Simulation summary

| Crystal | Space group | Functional | Result |
|---|---|---|---|
| orthorhombic Li2B3O4N | Cmc2_1, No. 36 | the RPA on formation and cohesion (on r2SCAN's orbitals) | random-phase-approximation (RPA) formation energy -2.28 eV atom⁻¹; RPA cohesive energy 5.71 eV atom⁻¹ |
| cubic Al3Sc2Lu3O12 | Ia-3d, No. 230 | r²SCAN | cell volume per atom 11.4 A^3/atom |